| Compound | Case | Method | Remark | Bond strength (BDE, 0 K) [eV] |
|---|---|---|---|---|
| dissociation of MoOI₂ into MoI₂ and O in the gas phase | - | B2GP-PLYP-D3(BJ)//ωB97X-D3(BJ) | not checked against measurements | 6.86 |
| gas-phase dissociation BCl(NMe3) → B(NMe3) + Cl | - | B2GP-PLYP-D3(BJ)//ωB97X-D3(BJ) | not checked against measurements | 4.78 |
| gas-phase dissociation GaBr3(thf) → GaBr2(thf) + Br | thf: tetrahydrofuran | ωB97M-V//ωB97X-D3(BJ) | not checked against measurements | 3.76 |
| gas-phase dissociation ScHEt2 → ScHEt + C2H5 | - | CCSD(T)//ωB97X-D3(BJ) | not checked against measurements | 3.03 |
| dissociation of SnClBr into SnBr and Cl in the gas phase | - | B2GP-PLYP-D3(BJ)//ωB97X-D3(BJ) | not checked against measurements | 3.87 |
| gas-phase dissociation Al(iBu)3 → Al(iBu)2 + iBu | - | r2SCAN-D4//ωB97X-D3(BJ) | not checked against measurements | 3.09 |
| the gas-phase dissociation PtCl(CO) → Pt(CO) + Cl | - | ωB97M-V//ωB97X-D3(BJ) | not checked against measurements | 3.31 |
| the gas-phase dissociation LaCl3(NHMe2) → LaCl2(NHMe2) + Cl | - | PBE0-D3(BJ)//ωB97X-D3(BJ) | not checked against measurements | 5.58 |
| gas-phase dissociation SiCl2(OMe2) → SiCl(OMe2) + Cl | - | r2SCAN-D4//ωB97X-D3(BJ) | not checked against measurements | 4.37 |
| the gas-phase dissociation ZnCl(NEt2) → Zn(NEt2) + Cl | - | r2SCAN-D4//ωB97X-D3(BJ) | not checked against measurements | 4.63 |
| gas-phase dissociation Te(NMe2) → Te + NMe2 | - | r2SCAN-D4//ωB97X-D3(BJ) | not checked against measurements | 1.79 |
| the gas-phase dissociation IrS2 → IrS + S | - | r2SCAN-D4//ωB97X-D3(BJ) | not checked against measurements | 4.42 |
| the gas-phase dissociation ZnCl2(OMe2) → ZnCl2 + Me2O | - | PBE0-D3(BJ)//ωB97X-D3(BJ) | not checked against measurements | 0.69 |
| cleavage of the MoCl–CO bond in gas-phase MoCl(CO) | - | PBE0-D3(BJ)//ωB97X-D3(BJ) | not checked against measurements | 1.57 |
| dissociation of IrClBr₃ into IrClBr₂ and Br in the gas phase | - | B2GP-PLYP-D3(BJ)//ωB97X-D3(BJ) | not checked against measurements; a ground state's spin is unsure | 1.96 |
| the gas-phase dissociation HfF(OH)3 → Hf(OH)3 + F | - | CCSD(T)//ωB97X-D3(BJ) | not checked against measurements | 6.93 |
| the gas-phase dissociation GaClBr2 → GaBr2 + Cl | - | CCSD(T)//ωB97X-D3(BJ) | not checked against measurements | 4.09 |
| gas-phase dissociation Ir(C5Me5)(C2H4)2 → Ir(C5Me5)(C2H4) + C2H4 | - | r2SCAN-D4//ωB97X-D3(BJ) | not checked against measurements | 2.09 |
| the gas-phase dissociation MeSO3H → SO2(OH) + CH3 | parent molecule: methanesulfonic acid | B2GP-PLYP-D3(BJ)//ωB97X-D3(BJ) | not checked against measurements | 3.20 |
| gas-phase dissociation SiMe3(NHSiMe3) → SiMe2(NHSiMe3) + CH3 | - | PBE0-D3(BJ)//ωB97X-D3(BJ) | not checked against measurements | 3.77 |
| gas-phase dissociation PCl2(NHMe) → PCl2 + NHMe | - | r2SCAN-D4//ωB97X-D3(BJ) | not checked against measurements | 3.03 |
| gas-phase dissociation Pd(allyl)F → PdF + allyl | - | B2GP-PLYP-D3(BJ)//ωB97X-D3(BJ) | not checked against measurements | 3.08 |
| gas-phase dissociation Mo(NtBu)2(NMe2)2 → Mo(NtBu)2(NMe2) + NMe2 | - | PBE0-D3(BJ)//ωB97X-D3(BJ) | not checked against measurements | 3.12 |
| dissociation of MoO₂HCl into MoO₂Cl and H in the gas phase | - | B2GP-PLYP-D3(BJ)//ωB97X-D3(BJ) | not checked against measurements | 2.98 |